Simulation summary

We ran r2SCAN + transition-state theory on hydrogen interstitial (H_i) in a-In-Ga-Zn-O with In:Ga:Zn = 5:1:3 (independent structural model 2 with 168 atoms) (remark: a learned potential made the glass; the activation energy is too high, to judge by measurements) and found that its activation energy of the defect's diffusivity (charge +1, 100 to 400 °C) is 1.63 eV and its log10 of the diffusivity's Arrhenius prefactor in cm²/s (charge +1, 100 to 400 °C) is -0.3.
When the gas-phase reaction InMe2(NHtBu) → InMe2(NH2) + Me2C=CH2 is calculated with transition-state theory on CCSD(T)//PBE0-D3(BJ) (remark: not checked against measurements), the log10 of the high-pressure rate constant in s⁻¹ (200 °C) is -16.9, the log10 of the high-pressure rate constant in s⁻¹ (300 °C) is -11.6 and the log10 of the high-pressure rate constant in s⁻¹ (400 °C) is -7.8.
We ran scalar-relativistic LDA on the isolated neutral Mg–Cs diatomic system (lowest electronic state found, relative to the separated-atom limit) (remark: not checked against measurements) and found that its interaction energy (0.2 Å apart) is 11390.9 eV, its interaction energy (0.25 Å apart) is 7027.6 eV, its interaction energy (0.3 Å apart) is 4678.4 eV, its interaction energy (0.35 Å apart) is 3240.3 eV, its interaction energy (0.4 Å apart) is 2285.7 eV and its interaction energy (0.45 Å apart) is 1656.4 eV.
We ran r2SCAN+rVV10 on Cd substituting for In in free-standing monolayer InSe (remark: such values missed their lab check) and found that its transition level above valence band (+1/0) is 0.16 eV, its transition level below conduction band (+1/0) is 1.91 eV, its transition level relative to the vacuum level (+1/0) is -6.11 eV, its transition level above valence band (0/-1) is 0.81 eV, its transition level below conduction band (0/-1) is 1.26 eV and its transition level relative to the vacuum level (0/-1) is -5.46 eV.
We ran optB88-vdW//rev-vdW-DF2 on *CHNH → *CNH + *H over Rh(111) (remark: not checked against measurements) and found that its reaction energy (each species adsorbed separately) is 0.02 eV.
We ran r2SCAN+rVV10 on B2H6 on an initially clean TiO2(101) surface, anatase polymorph (adsorbed as the whole molecule, 0.86 per square nanometre) and found that its shortest bond from adsorbate H to surface Ti is 2.44 Å and its largest change in B-H bond length on adsorption is 0.011 Å.
We ran LDA on rutile-structured TiO2 with Ti-site co-substitution of 1 Ba and 2 Ta per 16-f.u. supercell (energetically most favorable arrangement found, stress-free (P1), referred to the ideal rutile cell with a ≤ b) (remark: not checked against measurements; the rutile cell is partly reconstructed; the rutile cell can't hold a distortion that may lower it) and found that its lattice constant a is 4.612 Å, its lattice constant b is 4.653 Å, its lattice constant c is 3.009 Å, its volume per formula unit is 32.27 Å³ and its largest deviation of a cell angle from 90° is 1.3 degrees.
We ran r2SCAN on an O atom (bonded to 2 In and 1 Zn; to 2 In and 2 Zn without the defect; 2.23 Å from the defect) at an O vacancy (charge +2; the missing O was bonded to 2 In and 2 Zn; nearest metals In at 2.4 Å, Zn at 2.4 Å, In at 2.4 Å, Zn at 2.5 Å and Zn at 3.2 Å) in melt-quenched amorphous InGaZnO4 (quench rate 270 K/ps) (remark: such values missed their lab check; a learned potential made the glass) and found that its quadrupole coupling C_Q of ¹⁷O is 4.55 MHz and its field-gradient asymmetry η is 0.49.